free-standing (100) slab of antipolar orthorhombic (Pbca) Hf0.5Zr0.5O2 with 5 cation layers, indices based on a 10.0 × 5.2 × 5.1 Å unit cell, layered Hf/Zr ordering, bare surfaces by HSE06 on r2SCAN+rVV10 geometries (remark: not checked against measurements; the k-mesh can miss a band edge) -> surface ionization potential on the side where the vacuum level lies higher 8.19 eV, ionization energy (IE) on the side with the lower vacuum energy 7.90 eV, E_vac − E_CBM at the surface with the higher vacuum level 3.16 eV, electron affinity (EA) on the lower-vacuum-level side 2.87 eV, computed Eg (counting any surface states) 5.03 eV
a free-standing (011) film of 8 cation layers cut from polar orthorhombic (Pca21) HfO2, polar axis c, with 1 × (O replaced by NH) on each face per 37 Å² cell by r2SCAN+rVV10 (remark: the same calculation in HSE06 missed its lab check; it may have no barrier to the lower form; sensitive to the arrangement of H; only metastable; the k-mesh can miss a band edge) -> bulk-referenced IP on the positive side of the polarization 5.55 eV, bulk-based ionization potential (IP) of the negative polar face 6.84 eV
slab model of the orthorhombic Pca21 ZrO2 (110) surface (free-standing, 8 cation layers), bare slab, in-plane cell relaxed, areas taken before relaxation, polar axis [001] by HSE06 on r2SCAN+rVV10 geometries (remark: not checked against measurements; the k-mesh can miss a band edge) -> mean IE of the two faces 6.61 eV, Eea averaged over the two sides 1.48 eV, computed Eg (counting any surface states) 5.12 eV